According to PBEsol, the band of the O-H stretch of weakly hydrogen-bonded OH bonded to Si (the higher in wavenumber of 2 such; 2 modes per cell) at the reacting site before the step O-H* + Mo(NtBu)2(NMe2)2 → O-Mo(NtBu)2(NMe2)* + HNMe2 on SiO2(101) (α-cristobalite, 4.9 single silanols/nm²) (lateral cell size 1.6 nm²) (remark: such values missed their lab check in r2SCAN+rVV10) has an intensity-weighted ⟨ν̃_harm⟩ of 3587 cm-1. At the HSE06 at r2SCAN's lattice level, Ga_Sn–N_O in rutile O2Sn (charge +4, C1 symmetry, local vibrational mode: the 3rd highest of 4 found about its light atoms) (remark: its lab check passed, but had no case like this; may lie within the host's longitudinal optical band) shows a harm. freq. of 842 cm-1.